Simulation summary

crystal  symmetry  case  theory  electron band mass [m_e]
RaAs2O6  P-31m  +0.8% strain applied along the [1-100] axis  HSE06  0.40